DFT results

Hf4NbCN4 [R3m, #160], neutral H in an interstitial position (H_i), 30-atom cell, μi = μi(pure element) / r²SCAN+SOC (remark: doubtful: it includes the strain energy of another functional's geometry) / formation energy E_f: 1.41 eV
LaPdNi3B [P6/mmm], neutral La vacancy (6-fold site), 36-atom cell, from the pure elements / PET-MAD-S 1.6 (machine-learned potential) / formation energy E_f: 3.02 eV
Zr4N3 [R3m, #160], neutral N vacancy (VN) (site 1 of 3), Zr-rich case, periodic cell with 28 atoms / DFT (r2SCAN) / formation energy E_f: 0.13 eV
ZrNb2Fe9 [R-3m], neutral N interstitial, 36-atom cell, from the pure elements / DFT-PBEsol / formation energy E_f: -0.25 eV
InAl7As7Sb [Cm, #8], neutral Al on the As site (AlAs) (site 1 of 7), 48-atom cell, μi = μi(pure element) / DFT-PBEsol (remark: doubtful) / formation energy E_f: 3.60 eV
Ba2NiGe [R3m], neutral Ge vacancy, 28-atom cell, from the pure elements / DFT-PBEsol / formation energy E_f: 2.24 eV
K2BaMnV2O8 [P-3m1, #164], neutral vanadium vacancy (Vac_V), 28-atom cell, μi = μi(pure element) / r²SCAN+rVV10 / formation energy E_f: 9.82 eV
Hf2TaSe6, neutral Se vacancy (VSe) in a sheet, 36-atom cell, μi = μi(pure element) / hybrid DFT (HSE06) (remark: doubtful: it includes the strain energy of another functional's geometry) / formation energy E_f: 2.96 eV
TiPdGe [P-6m2, #187], neutral Ti on the Pd site (TiPd), 36-atom cell, μi = μi(pure element) / DFT (r2SCAN) / formation energy E_f: 1.28 eV
Ti3Co5B2 [P4/mbm, #127], neutral Co on the B site (CoB), 40-atom cell, μi = μi(pure element) / DFT (r2SCAN) (remark: doubtful) / formation energy E_f: 2.16 eV
HfNbTi3C5 [R3m, #160], neutral Ti on the Nb site (TiNb), 40-atom cell, μi = μi(pure element) / MACE-MPA-0 (machine-learned potential) / formation energy E_f: -0.59 eV
ZnNbF6 [P312], neutral F vacancy, 24-atom cell, from the pure elements / DFT-PBEsol / formation energy E_f: 4.12 eV
Mg3InAlO6 [R3m], neutral Mg interstitial, 33-atom cell, from the pure elements / DFT-PBEsol / formation energy E_f: 1.83 eV
Ag2ZnAsS4 [I-4, #82], neutral Ag vacancy (VAg) (site 1 of 2), 32-atom cell, μi = μi(pure element) / MACE-MPA-0 (machine-learned potential) / formation energy E_f: 0.27 eV
In3Ga3AlSb7 [Cm, #8], neutral H in an interstitial position (H_i), 42-atom cell, μi = μi(pure element) / DFT (r2SCAN) / formation energy E_f: 1.26 eV
Li4RuH6 [R-3c, #167], neutral H vacancy (VH), 44-atom cell, μi = μi(pure element) / DFT-PBEsol / formation energy E_f: 1.74 eV
SrAgAl6 [P4/mmm, #123], neutral Al vacancy (VAl) (5-fold site), 32-atom cell, μi = μi(pure element) / vdW-DF2 (remark: doubtful: it includes the strain energy of another functional's geometry) / formation energy E_f: 0.78 eV
H4MnPO5F [P-1], neutral O vacancy (site 5 of 5), 24-atom cell, from the pure elements / hybrid DFT (HSE06) (remark: doubtful: it includes the strain energy of another functional's geometry) / formation energy E_f: 4.48 eV
HfTa3Si2 [Fmm2, #42], neutral Hf vacancy (VHf), 36-atom cell, μi = μi(pure element) / DFT-PBEsol / formation energy E_f: 3.65 eV
ScPd2AgGa2 [P-3m1], neutral Pd-on-Ag antisite, 36-atom cell, from the pure elements / r²SCAN+SOC / formation energy E_f: -1.10 eV
HfCoGe [P4/nmm, #129], neutral Ge vacancy (VGe), 24-atom cell, μi = μi(pure element) / DFT-PBEsol / formation energy E_f: 3.55 eV
In4GaAl3N8 [Cm, #8], neutral In vacancy (VIn) (site 4 of 4), 32-atom cell, μi = μi(pure element) / rVV10 (remark: doubtful: it includes the strain energy of another functional's geometry) / formation energy E_f: 5.26 eV
TaSiC2 [P-4m2, #115], neutral C vacancy (VC) (next to 2 Si and 2 Ta), 32-atom cell, μi = μi(pure element) / PET-MAD-S 1.6 (machine-learned potential) / formation energy E_f: 2.06 eV
Y6ZnTe3S2 [C2/m, #12], neutral Te on the Y site (TeY) (site 2 of 2), 36-atom cell, μi = μi(pure element) / PET-OMAD-S (machine-learned potential) / formation energy E_f: 2.08 eV
YGaGe [P3m1, #156], neutral Ge vacancy (VGe), 24-atom cell, μi = μi(pure element) / optB88-vdW (remark: doubtful: it includes the strain energy of another functional's geometry) / formation energy E_f: 0.35 eV
tetragonal bismuth chloride oxide, neutral Cl vacancy (VCl), 24-atom cell, μi = μi(pure element) / rev-vdW-DF2 / formation energy E_f: 3.51 eV
TaNbCo2Cu2 [Cm, #8], neutral Co on the Nb site (CoNb) (next to 3 Co, 9 Cu, 1 Nb and 3 Ta), 36-atom cell, μi = μi(pure element) / DFT-PBEsol / formation energy E_f: -0.02 eV
Ga8P5Sb3 [R3, #146], neutral P on the Sb site (PSb), 32-atom cell, μi = μi(pure element) / DFT-PBEsol / formation energy E_f: -0.61 eV
Ta2Rh5Ni [Pbam, #55], neutral Rh vacancy (VRh) (site 3 of 3), 32-atom cell, μi = μi(pure element) / hybrid DFT (HSE06) (remark: doubtful: it includes the strain energy of another functional's geometry) / formation energy E_f: 3.05 eV
SrCaMgPAs [Cmc21, #36], neutral Sr vacancy (VSr), 60-atom cell, μi = μi(pure element) / PBEsol+D3(BJ) (remark: doubtful: it includes the strain energy of another functional's geometry) / formation energy E_f: 5.33 eV
Sr3Ca5 [R-3m, #166], neutral Ca vacancy (VCa) (site 1 of 3), Ca-rich case, periodic cell with 32 atoms / SevenNet-0 (machine-learned potential) / formation energy E_f: 0.64 eV
In2AlN2As [Imm2, #44], neutral Al vacancy (VAl), 30-atom cell, μi = μi(pure element) / r²SCAN+SOC (remark: doubtful: it includes the strain energy of another functional's geometry) / formation energy E_f: 4.63 eV